First-principles data

- TaCr₂C₂ in R3̄m, rhombohedral: RPA@r2SCAN formation energy -0.25 eV/atom
- Ta₃Rh in Cmcm, orthorhombic: PET-OMat-S (machine-learned potential) polycrystalline shear modulus in the Voigt-Reuss-Hill approximation 32.35 GPa, E_VRH 92.12 GPa, ν_VRH 0.424, polycrystalline P-wave velocity 3.949 km/s, aggregate shear-wave velocity V_S 1.437 km/s, θ_D from the mean sound velocity 188.6 K
- Ba₄SnGeBi₄ in Cm, monoclinic, +1.2% isotropic strain within the (010) plane: optPBE-vdW elastic strain energy 1.394 meV atom⁻¹, average in-plane stress (tensile positive) 0.530 GPa
- V₃Re₃Sb₂ in R32, rhombohedral: DFT-PBEsol formation energy 0.07 eV/atom